Simulation summary

| compound | case | functional | closest B(ads)–Mo(surf) contact [Å] | closest H(ads)–Mo(surf) contact [Å] | B–H bond distance in the adsorbate [Å] |
|---|---|---|---|---|---|
| BH2 on (CH3)3CN-precovered Mo(110) (1.7 (CH3)3CN/nm²) | supercell area of 1.75 nm² | rev-vdW-DF2 | 2.15 | 2.10 | 1.25 |